Simulation summary

## MgCaSrP₂ [Cmc2₁]
DFT (PBEsol) results
transverse elastic wave velocity in the polycrystal: 3.300 km s⁻¹
Debye temperature derived from elastic moduli: 376.2 K

## TiK₂O₃ [Imm2]
DFT (PBEsol) results
transverse elastic wave velocity in the polycrystal: 3.060 km s⁻¹
Debye temperature derived from elastic moduli: 409.0 K

## CsMgBeCl5 [P1]
DFT (PBEsol) results
transverse elastic wave velocity in the polycrystal: 1.347 km s⁻¹
Debye temperature derived from elastic moduli: 145.7 K

## GaIrS [Pmn2₁]
hybrid DFT (HSE06) results
transverse elastic wave velocity in the polycrystal: 3.045 km s⁻¹
Debye temperature derived from elastic moduli: 397.5 K